First-principles data

GGA-PBEsol predicts that MgZn2Te3 in P3m1 (remark: without LO-TO splitting) has a top zone-centre optical mode of 276 cm-1.
GGA-PBE gives Hf3Zr2C2N3 in Cm (-3% biaxial strain in the (100) plane) an average DOS within approximately ±0.2 eV of the Fermi level of 0.234 states/eV per atom, a strain-induced change in total energy of 39.54 meV per atom and an average in-plane stress (tensile positive) of -17.72 GPa.
MACE-MPA-0 (machine-learned potential) gives Al3AgNa2O6 in C2/m (ordered, space group C2/m, 56% unlike pairs) an energy relative to the C2/m ordering with 67% unlike pairs of -5.140 meV per atom.
r²SCAN gives NbP (niobium phosphide) in P63/mmc an average DOS within approximately ±0.2 eV of the Fermi level of 0.701 states/eV per atom.
GGA-PBE gives Mo2ZrN3 in P-3m1 an a-axis lattice constant of 2.998 Å, a c-axis length of 16.58 Å, a mass density of 8.369 g/cc, a mean nearest-neighbour (NN) spacing of 2.177 Å, a min. N–1NN distance of 2.128 Å and a distance from N to its farthest first-shell neighbor of 2.335 Å.
PET-MAD-S 1.6 (machine-learned potential) predicts that Sc2InAlN4 in Pmmm (at 20 GPa) has an atomic volume of 10 Å3/atom.
r2SCAN+rVV10 predicts that Co2Pd in I4/mmm has a magnetic moment of 1.4 μB/atom.
r²SCAN gives Ru3MnMgO8 in P63mc a maximum local spin moment of 4.300 μ_B.